compound  symmetry  system  method  remark  result
rhombohedral Fe2LaPbO6  R32, No. 155  -  GGA-PBE  -  density of states within about 0.2 eV of the Fermi energy 0.343 states/eV per atom; spin polarization around the Fermi energy -47.49 %; maximum spin magnetic moment on a single atom 2.791 Bohr magnetons
trigonal WTaC  P3m1, No. 156  -  revPBE  -  density of states within about 0.2 eV of the Fermi energy 0.327 states/eV per atom; average electron speed at the Fermi level 6.724 10⁵ m/s
hexagonal Zn3Ag  P-6m2, No. 187  +1.2% equibiaxial strain in (0001)  LDA (VWN)  doubtful  density of states within about 0.2 eV of the Fermi energy 0.225 states/eV per atom; average electron speed at the Fermi level 11.81 10⁵ m/s
monoclinic SnTaS2Se2  C2/m, No. 12  -  PBE+D3(BJ)  -  density of states within about 0.2 eV of the Fermi energy 0.341 states/eV per atom
CsCl-type MnNi  -  constrained to the NiAl lattice  GGA-PBEsol  -  density of states within about 0.2 eV of the Fermi energy 0.783 states/eV per atom; spin polarization around the Fermi energy -64.61 %; maximum spin magnetic moment on a single atom 3.407 Bohr magnetons
trigonal MoSiC2  P3m1, No. 156  -  r²SCAN  -  density of states within about 0.2 eV of the Fermi energy 0.285 states/eV per atom; average electron speed at the Fermi level 3.630 10⁵ m/s
tetragonal Al2CoIr  P4/mmm, No. 123  -  r²SCAN  -  density of states within about 0.2 eV of the Fermi energy 0.213 states/eV per atom; average electron speed at the Fermi level 6.287 10⁵ m/s; spin polarization around the Fermi energy 42.39 %; maximum spin magnetic moment on a single atom 0.615 Bohr magnetons
hexagonal SbIn2Bi3  P-6m2, No. 187  +3% equibiaxial strain in (10-10)  GGA-PBE  doubtful: the k-mesh, or the interpolation on it, may be too coarse  density of states within about 0.2 eV of the Fermi energy 0.615 states/eV per atom